Calculated properties

tungsten disilicide [I4/mmm], isolated 0.68 nm thick (110) slab, slab of 3 atomic layers, ordered N adlayer (5.6 atoms/nm²) on the top surface, 300 K, transport along [1-1-1] | PBEsol on rescaled r2SCAN geometries (remark: not checked against measurements) | conductance per unit width in the ballistic limit (Fermi energy shifted by -0.2 eV): 6.82 G₀/nm | conductance per unit width in the ballistic limit (Fermi energy shifted by -0.1 eV): 6.38 G₀/nm | conductance per unit width in the ballistic limit (Fermi energy shifted by +0.1 eV): 5.96 G₀/nm | conductance per unit width in the ballistic limit (Fermi energy shifted by +0.2 eV): 4.93 G₀/nm
nickel disilicide [Fm-3m], isolated 1.24 nm thick (111) slab, atomic layers: 12, termination: Si on Ni (both surfaces), as-cut outer layer spacing: 0.78 Å, adsorbate: Cl (ordered, top surface), coverage: 8 atoms/nm², temperature: 300 K, current direction: [1-21] | PBEsol on rescaled r2SCAN geometries (remark: not checked against measurements) | conductance per unit width in the ballistic limit (Fermi energy shifted by -0.2 eV): 8.20 G₀/nm | conductance per unit width in the ballistic limit (Fermi energy shifted by -0.1 eV): 7.88 G₀/nm | conductance per unit width in the ballistic limit (Fermi energy shifted by +0.1 eV): 8.24 G₀/nm | conductance per unit width in the ballistic limit (Fermi energy shifted by +0.2 eV): 8.91 G₀/nm
trimolybdenum silicide [Pm-3n], isolated 0.46 nm thick (111) slab, 7 atomic layers thick, Si-terminated top and bottom, current in the [10-1] direction at 300 K | PBEsol + non-self-consistent spin-orbit coupling on rescaled r2SCAN geometries (remark: not checked against measurements) | conductance per unit width in the ballistic limit (Fermi energy shifted by -0.2 eV): 1.33 G₀/nm | conductance per unit width in the ballistic limit (Fermi energy shifted by -0.1 eV): 2.01 G₀/nm | conductance per unit width in the ballistic limit (Fermi energy shifted by +0.1 eV): 2.51 G₀/nm | conductance per unit width in the ballistic limit (Fermi energy shifted by +0.2 eV): 1.73 G₀/nm
iridium [Fm-3m], isolated 0.22 nm thick (111) slab, conduction along [1-21] at 300 K, thickness of 1 atomic plane | RPBE on rescaled r2SCAN geometries (remark: not checked against measurements; the relaxation wasn't fully converged) | conductance per unit width in the ballistic limit (Fermi energy shifted by -0.2 eV): 9.73 G₀/nm | conductance per unit width in the ballistic limit (Fermi energy shifted by -0.1 eV): 9.70 G₀/nm | conductance per unit width in the ballistic limit (Fermi energy shifted by +0.1 eV): 8.99 G₀/nm | conductance per unit width in the ballistic limit (Fermi energy shifted by +0.2 eV): 8.48 G₀/nm
NbP [I41md], free-standing 0.44 nm thick (112) film, 4 atomic layers, unlike faces with the top one Nb-terminated, 300 K, current along [1-10] | r2SCAN (remark: not checked against measurements; gapped, so only thermal carriers conduct and the value is very unsure) | ballistic electrical conductance per unit transverse length: 0.0838 G₀/nm | ballistic conductance normalised to cross-sectional area: 0.0148 ×10¹⁵ S/m² | ballistic conductance per area normalized to the bulk value: 0.224 | ratio of electrical conductivity to that of the bulk for a common constant relaxation time: 0.0728
aluminum [Fm-3m], isolated 0.69 nm thick (111) slab, 3-atomic-layer film with current flowing along [1-21] at 300 K | PBEsol on rescaled r2SCAN geometries (remark: not checked against measurements) | ballistic electrical conductance per unit transverse length: 11.4 G₀/nm | ballistic conductance normalised to cross-sectional area: 1.27 ×10¹⁵ S/m² | ballistic conductance per area normalized to the bulk value: 0.844 | ratio of electrical conductivity to that of the bulk for a common constant relaxation time: 0.705
molybdenum disilicide [I4/mmm], isolated 0.59 nm thick (101) slab, atomic layers: 6, termination: Si on Mo (both surfaces), as-cut outer layer spacing: 0.99 Å, adsorbate: H (ordered, top surface), coverage: 7.4 atoms/nm², temperature: 300 K, current direction: [1-1-1] | RPBE on rescaled r2SCAN geometries (remark: not checked against measurements) | ballistic electrical conductance per unit transverse length: 2.79 G₀/nm | ballistic conductance normalised to cross-sectional area: 0.362 ×10¹⁵ S/m² | ballistic conductance per area normalized to the bulk value: 2.49 | ratio of electrical conductivity to that of the bulk for a common constant relaxation time: 1.33 | ballistic conductance normalised by that of the bare film for the same transport direction: 0.609
rhodium aluminide [Pm-3m], isolated 0.63 nm thick (110) slab, slab of 3 atomic layers, ordered F adlayer (8 atoms/nm²) on the top surface, 300 K, transport along [001] | PBEsol on rescaled r2SCAN geometries (remark: not checked against measurements) | conductance per unit width in the ballistic limit (Fermi energy shifted by -0.2 eV): 6.34 G₀/nm | conductance per unit width in the ballistic limit (Fermi energy shifted by -0.1 eV): 5.71 G₀/nm | conductance per unit width in the ballistic limit (Fermi energy shifted by +0.1 eV): 5.67 G₀/nm | conductance per unit width in the ballistic limit (Fermi energy shifted by +0.2 eV): 5.37 G₀/nm
cobalt aluminide [Pm-3m], isolated 0.8 nm thick (110) slab, slab of 4 atomic layers, ordered N adlayer (8.9 atoms/nm²) on the top surface, 300 K, transport along [1-10] | RPBE on rescaled PBEsol geometries (remark: not checked against measurements) | ballistic electrical conductance per unit transverse length: 4.47 G₀/nm | ballistic conductance normalised to cross-sectional area: 0.427 ×10¹⁵ S/m² | ballistic conductance per area normalized to the bulk value: 1.02 | ratio of electrical conductivity to that of the bulk for a common constant relaxation time: 0.562 | ballistic conductance normalised by that of the bare film for the same transport direction: 0.777
copper [Fm-3m], isolated 0.76 nm thick (110) slab, slab of 6 atomic layers, ordered Cl adlayer (5.5 atoms/nm²) on the top surface, 300 K, transport along [1-10] | RPBE on rescaled r2SCAN geometries (remark: not checked against measurements) | conductance per unit width in the ballistic limit (Fermi energy shifted by -0.2 eV): 7.71 G₀/nm | conductance per unit width in the ballistic limit (Fermi energy shifted by -0.1 eV): 7.73 G₀/nm | conductance per unit width in the ballistic limit (Fermi energy shifted by +0.1 eV): 9.05 G₀/nm | conductance per unit width in the ballistic limit (Fermi energy shifted by +0.2 eV): 9.14 G₀/nm
rhodium silicide [P2<sub>1</sub>3], isolated 1.08 nm thick (111) slab, [10-1] transport at 300 K, 16 atomic planes, top and bottom surfaces differ, upper one terminated by Rh and cut 0.81 Å above the nearest underlying Si plane | PBEsol + non-self-consistent spin-orbit coupling on rescaled r2SCAN geometries (remark: not checked against measurements) | conductance per unit width in the ballistic limit (Fermi energy shifted by -0.2 eV): 2.76 G₀/nm | conductance per unit width in the ballistic limit (Fermi energy shifted by -0.1 eV): 3.25 G₀/nm | conductance per unit width in the ballistic limit (Fermi energy shifted by +0.1 eV): 1.81 G₀/nm | conductance per unit width in the ballistic limit (Fermi energy shifted by +0.2 eV): 1.25 G₀/nm
molybdenum [Im-3m], isolated 1.73 nm thick (100) slab, 11-atomic-layer film with current flowing along [001] at 300 K | RPBE on rescaled r2SCAN geometries (remark: not checked against measurements) | ballistic electrical conductance per unit transverse length: 19.8 G₀/nm | ballistic conductance normalised to cross-sectional area: 0.878 ×10¹⁵ S/m² | ballistic conductance per area normalized to the bulk value: 0.705 | ratio of electrical conductivity to that of the bulk for a common constant relaxation time: 0.416
CuAl2 [I4/mcm], free-standing 1.84 nm thick (110) film, 17 atomic layers, both faces Al-terminated and cut 1.35 Å above the next Al layer, 300 K, current along [001] | PBEsol on rescaled r2SCAN geometries (remark: not checked against measurements) | ballistic electrical conductance per unit transverse length: 20.6 G₀/nm | ballistic conductance normalised to cross-sectional area: 0.869 ×10¹⁵ S/m² | ballistic conductance per area normalized to the bulk value: 0.760 | ratio of electrical conductivity to that of the bulk for a common constant relaxation time: 0.579
molybdenum phosphide [P-6m2], isolated 0.84 nm thick (10-10) slab, P-terminated upper face, dissimilar lower face, 6 atomic layers, I ∥ [1-210] at 300 K | RPBE on rescaled r2SCAN geometries (remark: not checked against measurements) | ballistic electrical conductance per unit transverse length: 7.69 G₀/nm | ballistic conductance normalised to cross-sectional area: 0.704 ×10¹⁵ S/m² | ballistic conductance per area normalized to the bulk value: 1.17 | ratio of electrical conductivity to that of the bulk for a common constant relaxation time: 0.660
IrAl [Pm-3m], isolated 4.02 nm thick (110) slab, 19-atomic-layer film with current flowing along [1-10] at 300 K | PBEsol + non-self-consistent spin-orbit coupling on rescaled r2SCAN geometries (remark: not checked against measurements) | conductance per unit width in the ballistic limit (Fermi energy shifted by -0.2 eV): 12.9 G₀/nm | conductance per unit width in the ballistic limit (Fermi energy shifted by -0.1 eV): 12.7 G₀/nm | conductance per unit width in the ballistic limit (Fermi energy shifted by +0.1 eV): 13.8 G₀/nm | conductance per unit width in the ballistic limit (Fermi energy shifted by +0.2 eV): 16.0 G₀/nm
tungsten [Im-3m], isolated 0.67 nm thick (110) slab, slab of 3 atomic layers, ordered O adlayer (7 atoms/nm²) on the top surface, 300 K, transport along [1-1-1] | RPBE on rescaled r2SCAN geometries (remark: not checked against measurements) | ballistic electrical conductance per unit transverse length: 8.01 G₀/nm | ballistic conductance normalised to cross-sectional area: 0.914 ×10¹⁵ S/m² | ballistic conductance per area normalized to the bulk value: 1.06 | ratio of electrical conductivity to that of the bulk for a common constant relaxation time: 0.599 | ballistic conductance normalised by that of the bare film for the same transport direction: 0.662